First-principles data

## O vacancy near the interface of an amorphous Al2O3 layer on a WSe2 monolayer, z = 1.7 Å into amorphous Al2O3, with z = 0 at interface 1
HSE06+D3(BJ) results
remark: one site in one model; a lower structure may be missing; this method missed its lab check
defect level (+2/0) above the valence band edge of monolayer WSe2: 0.14 eV

## amorphous Ga-Zn mixed oxide with a molar Ga-to-Zn ratio of 1:1, Zn atom (bonded to 4 O; 3.91 Å from the defect) at interstitial H (charge -1; as H on metal; nearest metals Zn at 1.6 Å, Zn at 1.6 Å, Ga at 2.7 Å, Ga at 3.0 Å and Ga at 3.4 Å)
r2SCAN results
remark: such values missed their lab check; a learned potential made the glass; usually not the lowest form at this charge; includes a lasting rearrangement of the glass
⁶⁷Zn quadrupolar coupling constant C_Q: 12.5 MHz
asymmetry parameter η of the electric field gradient tensor: 0.12

## Si• dangling bond, back-bonded to O, O and Ge, near the SiO2/Ge(001) interface, 1.1 Å into the amorphous SiO2 from interface 2, total charge 0, reaction: Si• + HCl → Si-Cl + H
HISS + transition-state theory with a kT/h prefactor results
remark: one path at one site in one model; the products have a lower arrangement; not checked against measurements
log10(k_reverse [s⁻¹]) at 125 °C, incl. ZPE: 9.0
log10(k_reverse [s⁻¹]) at 400 °C, incl. ZPE: 10.8

## amorphous In-Ga-Zn oxide (In:Ga:Zn = 1:1:4), Zn atom (bonded to 4 O; 3.87 Å from the defect) at an O vacancy (charge +2; the missing O was bonded to 2 In and 2 Zn; nearest metals Zn at 2.2 Å, Zn at 2.2 Å, Ga at 2.7 Å, In at 2.8 Å and In at 2.9 Å)
LAK on r2SCAN geometries results
remark: such values missed their lab check; a learned potential made the glass
⁶⁷Zn quadrupolar coupling constant C_Q: 19.2 MHz

## initially bare TiN(111), ending in Ti, then modified (N replaced by 3 Cl: 1.1 per nm²), recoil ejection of Cl from the surface, outermost Cl atom with 3 Cl-Ti bonds to the surface, 5.44 eV recoil along the outward surface normal, 0.93 nm² cell, 0 K, single trajectory
r2SCAN molecular dynamics results
normal component of the Cl kinetic energy after 9.78 fs: 4.69 eV
normal component of the Cl kinetic energy after 21.14 fs: 3.46 eV
normal component of the Cl kinetic energy after 34.5 fs: 2.44 eV
normal component of the Cl kinetic energy after 47.62 fs: 1.80 eV
normal component of the Cl kinetic energy after 64.46 fs: 1.29 eV
normal component of the Cl kinetic energy after 86.91 fs: 0.96 eV

## zirconium diboride (P6/mmm), AlB2 prototype, [2-1-10] tensile loading, all other stresses zero
r2SCAN results
remark: past the first instability in r2SCAN
volumetric strain at a tensile strain of 27.5%: 20.0 %
volumetric strain at a tensile strain of 30%: 21.8 %
volumetric strain at a tensile strain of 32.5%: 23.7 %

## V_As near the Al2O3/In0.5Ga0.5As(110) interface, 7.1 Å into the In0.5Ga0.5As from interface 1, the upper (110) face of In0.5Ga0.5As against Al2O3, site bonded to 2 Ga + 2 In
r2SCAN results
remark: one site in one model; shallow levels aren't counted
charge state stable throughout the band gap of In0.5Ga0.5As: 1 e

## α-cristobalite SiO2(101) with 4.9 single silanols per nm², reaction O-SiHCl2* + H2O2 → O-SiHCl(OOH)* + HCl (co-reactant's ligand exchange; following O-H* + SiHCl3 → O-SiHCl2* + HCl; the grafted Si is bonded to one O of the surface), 1.63 nm² cell
HSE06-D3(BJ)//r2SCAN+rVV10 results
remark: not checked against measurements
E_ads before reaction (negative = bound): -0.61 eV
net energy change from isolated reactants to isolated products: -0.07 eV
reaction energy at the best site found, after byproduct desorption and relative to the separated reactants: -0.19 eV
reaction energy ΔEr before product desorption, referenced to the separated reactants: -0.44 eV
energy required to desorb the gaseous product: 0.37 eV

## monoclinic hafnia (P21/c), (H_i + Mg_Hf) complex, M_tot = 1 μ_B at q = -2, M_tot = 0 μ_B at q = -3, metastable state at q = -2
DD-r2SCAN results
remark: one charge is never the lowest (negative U); the pair isn't bound at some charges; one vibration describes it poorly; such values missed their lab check
HR factor, q = -2, starting at the q = -3 geometry: 22
1D effective phonon energy ħΩ, charge -2, -2/-3 CCD: 89 meV
HR factor, q = -3, starting at the q = -2 geometry: 67
1D effective phonon energy ħΩ, charge -3, -2/-3 CCD: 48 meV

## aluminum (Fm-3m), randomly distributed Pd_Al substitutional defects, N_defects/N_sites = 2.9/100
LDA on PBEsol geometries results
N(EF): 0.40 states/(eV atom)

## A1 (fcc) Cu as an ideal crystal, (114) planes pulled apart along their normal at 0 K, in-plane lattice constrained, no shear, smallest repeat cell with slip ruled out, positive for tension
RPBE results
normal stress σn (ε = 18%): 16.3 GPa
normal stress σn (ε = 21%): 17.2 GPa
normal stress σn (ε = 24%): 17.8 GPa
normal stress σn (ε = 27%): 18.1 GPa
normal stress σn (ε = 30%): 18.1 GPa
normal stress σn (ε = 31.5%): 18.1 GPa

## Br-covered Si(001)-2×1, neutral S atom on Si's site, 2.36 nm² cell
HSE06-D3(BJ)//r2SCAN+rVV10 results
remark: r2SCAN+rVV10 missed its lab check; includes a rearrangement of the surface; other bonds change too
ΔE_seg (L9 → L1, surface layer), <0 favourable: -0.03 eV

## splitting of the Si–H bond of the silicon-mimicking cluster Si(SiH3)2F-H by a water molecule with NH3 assisting in aqueous media, explicit solvation by 3 further H2O, 1 mol dm⁻³ etchant, by an associative mechanism
r2SCAN-D4/SMD//B3LYP-D4 results
remark: this method missed its lab check
Gibbs energy change ΔG for forming the prereaction complex from the separated reactants at 25 °C: 21.5 kJ/mol
relative Gibbs energy of TS1 (Si-O bond forming and H transfer, 25 °C, separated reactants taken as zero): 18.9 kJ/mol
Gibbs free energy change for forming the intermediate adduct from the separated reactants at 25 °C: 13.9 kJ/mol
free energy of the second transition state (Si–H bond breaking and hydrogen transfer) with respect to the isolated reactants at 25 °C: 30.7 kJ/mol
ΔG of the product complex vs. separated reactants (25 °C): -75.5 kJ/mol

## bare CoSi2(111), ending in a Si-Co-Si trilayer, ordered monolayer of the thiol C18H38S (R-SH → RS* + ½ H2, R = octadecyl), molecular coverage 4.1 nm⁻², 2 per periodic cell
r2SCAN+rVV10 on rev-vdW-DF2 geometries results
remark: not checked against measurements
reaction energy per molecule relative to the uncoated surface and gas-phase molecules (negative = favorable): -2.97 eV
bare-surface work function Φ0: 5.34 eV

## CuAu-ordered Ga0.5Al0.5As (P-4m2), point defect Mn_i, ordered alloy
HSE06 results
remark: a lower state may be missing; a further charge may be stable; this method missed its lab check
upper limit of the stable charge-state range: 2 e
minimum stable charge state: 0.00 e

## one additional O atom incorporated in an amorphous Ti42C17N41 matrix, mean across supercells, quantum tunneling not included
r2SCAN + harmonic transition-state theory results
remark: not checked against measurements; a most stable site has a host atom moved to another place, and a lower one may have been missed; an unconverged hop may be higher; a cell of the glass isn't fully settled; the settled glass's own saddles weren't calculated, which makes the barrier unsure; for H in metallic glasses such barriers are mostly above the measured ones; a learned potential made the glass; may be off by several orders of magnitude
log10 diff. coeff. (m²/s) at 25 °C: -64.2
log10 diff. coeff. (m²/s) at 100 °C: -52.6
log10 diff. coeff. (m²/s) at 400 °C: -32.2

## single W adatom on Ta(110) with Bi in a quarter of its top layer
r2SCAN+rVV10 results
remark: this method missed its lab check on metal adatoms; a lower site may have been missed; the added element's arrangement is assumed; one such structure, met by chance
adsorption energy from the free atom, once it has entered or rearranged the surface: -8.869 eV

## Tl-doped 3C-SiC (F-43m) with 3.12% of the C sites substituted (1.5×10²¹ cm⁻³), periodic neutral impurities, r2SCAN lattice of the undoped host
r2SCAN results
remark: not checked against measurements
mean linear strain ε_lin if the fixed-cell constraint were released: 1.163 %
fractional lattice constant change divided by dopant number density: 7.69 Å³
computed energy gap change attributable purely to doping-induced lattice strain: 0.023 eV

## amorphous In-Ga-Zn-O (In:Ga:Zn = 1:4:1), O atom (bonded to 1 In, 1 Ga and 1 Zn at 1.80 to 2.09 Å), quenched sample no. 5, free of defects
r2SCAN with semicore states results
remark: such values missed their lab check; a learned potential made the glass
¹⁷O NMR quadrupolar coupling parameter C_Q: 5.26 MHz

## indium gallium zinc oxide (R3m), point defect W_Zn, ordered approximant, net defect charge +4 e, 1×10²⁶ defects/m³, e-ph scattering omitted
HSE06 (partly with r2SCAN force constants) + T-matrix and Boltzmann transport results
remark: the same calculation in r2SCAN missed its lab check on dopants that give free carriers; the defect's scattering is probably a little low; the real, disordered material conducts heat much less well
mean phonon-defect scattering rate at 0.5 THz (force-constant perturbation only): 0.067 ns⁻¹
mean phonon-defect scattering rate at 1 THz (force-constant perturbation only): 1.3 ns⁻¹

## zircon-type hafnium orthosilicate, point defect Fe_Hf, charge +1, spin 7/2, about C1 symmetry, nucleus: Si with 4 O at 1.60 to 1.66 Å, 3.32 Å from the atom with the most spin
PBEsol on HSE06 geometries results
remark: not a gapped ground state in this method; the isotropic part lacks core polarization
²⁹Si a_iso: 4.30 MHz
axial spin-dipolar term b of the ²⁹Si A-tensor (A∥ = a_iso + 2b): -0.31 MHz

## osmium monosilicide (Pm-3m), freestanding [100]-oriented nanowire, 0.94 nm in diameter,, longitudinal transport at 300 K, one 16-atom Os8Si8 unit per period
PBEsol on rescaled r2SCAN geometries results
remark: not checked against measurements; functionals differ widely on its moments; its moments gain little, and may vanish with more k-points
conductance in the ballistic limit (Fermi energy shifted by -0.2 eV): 8.82 G₀
conductance in the ballistic limit (Fermi energy shifted by -0.1 eV): 8.82 G₀
conductance in the ballistic limit (Fermi energy shifted by +0.1 eV): 9.29 G₀
conductance in the ballistic limit (Fermi energy shifted by +0.2 eV): 9.22 G₀

## near-interface N_O plus H in an a-Al2O3/a-InGaZnO4 stack, z = 0.2 Å into amorphous InGaZnO4, with z = 0 at interface 1
r2SCAN results
remark: one site in one model; the passivant doesn't stay bonded at the defect; not checked against measurements
binding energy of H relative to a free H atom (positive if bound), charge state +1 before and after binding: 3.76 eV

## amorphous In-Zn oxide (In:Zn = 1:2), O atom (of a hydroxyl; neighbours Zn at 2.11 Å (which has 5 O), Zn at 2.13 Å (4 O), In at 2.32 Å (5 O); H at 0.989 Å; 0.99 Å from the defect) at interstitial H (charge +1; as a hydroxyl; nearest metals Zn at 2.4 Å, Zn at 2.5 Å, Zn at 2.6 Å, In at 2.7 Å and Zn at 3.0 Å), 1 eV broadening, energy scale calibrated to ZnO's measured peak
r2SCAN with a full core hole results
remark: such values missed their lab check; a learned potential made the glass
X-ray absorption onset E_onset at the O K edge (0.25 Mb criterion): 533.38 eV
center of mass of the O K-edge XAS spectrum between 528 and 548 eV: 539.11 eV
position of the 1st of 2 absorption peaks at the O K edge: 538.7 eV
photon energy of O K-edge absorption peak 2 of 2: 543.0 eV

## amorphous In-Zn mixed oxide with a molar In-to-Zn ratio of 5:1, In atom (bonded to 6 O; 3.50 Å from the defect) at an O vacancy (charge 0; the missing O was bonded to 4 In; nearest metals In at 1.9 Å, In at 2.3 Å, In at 2.5 Å, In at 2.7 Å and Zn at 3.1 Å)
LAK on r2SCAN geometries results
remark: such values missed their lab check, which had only other elements; a learned potential made the glass; it may ionize in a larger cell
¹¹⁵In nuclear quadrupole coupling constant (C_Q): -92 MHz

## Ge(100)-(2×1), with one SH and one H on each dimer, and every SH on the same side of the row, band of the Ge-S stretch of SH bonded to Ge (one mode per cell) at the reacting site after the step S-H* + MoO2Cl2 → S-MoO2Cl* + HCl, 1.3 nm² cell
PBEsol results
remark: not checked against measurements; the product may have lower forms; rough, from few k-points
in-plane infrared intensity Ix + Iy per cell: 22 km/mol

## Ru(0001) surface with a monolayer of hydrogen adsorbed at fcc hollow sites, C atom (bonded to H and C, and to 2 Ru of the surface) of intact adsorbed C2H2, at a coverage of 0.99/nm²
r2SCAN ΔSCF on r2SCAN+rVV10 geometries results
remark: at best metastable, as a reacted form is lower; a bond of the surface opens
EB(C 1s) (EF = 0, calibrated to one experimental line): 283.59 eV

## gaseous BCl(OH2), name: aquachloroboron
binary-encounter-Bethe (BEB) theory on G0W0 levels//ωB97X-D3(BJ) results
remark: not checked against measurements
Maxwellian electron-impact ionization rate coefficient at Te = 2 eV: 1.3e-16 m³/s
Maxwellian electron-impact ionization rate coefficient at Te = 3 eV: 1.2e-15 m³/s
Maxwellian electron-impact ionization rate coefficient at Te = 5 eV: 8.9e-15 m³/s
Maxwellian electron-impact ionization rate coefficient at Te = 10 eV: 5e-14 m³/s

## CNH* dissociation to CN* + H* on the (110) face of Al-terminated D0₂₃ (ZrAl3-type) ZrAl3
harmonic transition-state theory on optB88-vdW//rev-vdW-DF2 results
remark: the same calculation in rev-vdW-DF2 missed its lab check on barriers
log10 of the forward rate constant in s⁻¹ at 200 °C: 5.6
log10 of the forward rate constant in s⁻¹ at 300 °C: 7.0
log10 of the forward rate constant in s⁻¹ at 400 °C: 8.0
log10 kb (s⁻¹ per site, unit coverages) at 300 °C: 1.5

## Fd-3m diamond containing 2.8×10²¹ cm⁻³ of substitutional Si (1.56% of all C sites), neutral dopants on a regular lattice, r2SCAN cell of the dopant-free crystal, SOC off
LAK on r2SCAN geometries results
remark: the same calculation in HSE06 missed its lab check; other states lie between the host-like edges
computed doped-minus-undoped band gap difference using the host-like band edges: -0.181 eV

## polar orthorhombic (Pca21) Hf0.5Zr0.5O2 with Ba on 6.25% of the cation sites and Nb on 12.5% of the cation sites, fully relaxed (zero stress), one Hf13Zr13Nb4Ba2O64 SQS realization, single ferroelectric domain, Voigt axes 1 ∥ long lattice vector and 3 ∥ P counted from fluorite
PBEsol results
remark: not checked against measurements
d33: -1.8 pm/V
d31: -5.3 pm/V
d32: -4.4 pm/V
d15: -4.5 pm/V
d24: 8.5 pm/V
thin-film piezoelectric coefficient d33,f along c, substrate-clamped: -4.89 pm/V

## ZB gallium(III) arsenide, (Ga_As + C_As) complex, charge -1, atom: Ga with 4 Ga at 2.37 to 2.96 Å, part of the defect
r2SCAN results
ground-state Bader charge of Ga: 0.00 e